Calculated properties

| Formula | Symmetry | System | Theory | Remark | Magneto-crystalline anisotropy energy per atom (positive values indicate an easy axis) [meV atom⁻¹] | Magnetocrystalline anisotropy energy per unit volume (positive values favor an easy axis) [MJ/m³] |
|---|---|---|---|---|---|---|
| MnFeIr4Co2 | Pmmm | 1 + 1 superlattice | DFT-LDA | doubtful | -0.579 | -7.495 |